Calculated properties

Formula; Space group; System; Functional; Remark; Mean electron effective mass [electron masses]
ordered Ge0.5Si0.5O2; P6_3mc, No. 186; -; DFT (PBEsol); -; 0.47
HfZr2O6; C2, No. 5; -; DFT (PBE); -; 0.64
quartz-type GaAsO4; -; -; DFT (PBEsol); -; 0.44
CaCd2P2; P-3m1; -1% biaxial strain in the (0001) plane; PBE+D3; -; 0.11
MoSeS; C2/m; +2% biaxial strain in the (100) plane; PBE+D3(BJ); doubtful; 0.69
Zr2TiGeO8; Cm, No. 8; 5 GPa; r2SCAN meta-GGA; -; 1.79
TiSiC2; P63mc; -0.8% biaxial strain in the (11-20) plane; DFT (PBE); doubtful; 0.68
ordered AlP0.5As0.5; Pmn2_1, No. 31; lattice fixed to that of Ga2PAs; SCAN; doubtful; 0.32
MgHfO3; Cm, No. 8; lattice fixed to that of CdHfO3; DFT (PBE); -; 0.41
LaLuAl2O6; R32, No. 155; +2.4% equibiaxial strain in (0001); r2SCAN meta-GGA; -; 1.78
ordered ZnTe0.75S0.25; P-43m, No. 215; -1.6% equibiaxial strain in (001); DFT (PBEsol); doubtful; 0.11
Ga2B3N3P2; Cm, No. 8; -; DFT (PBEsol); -; 0.39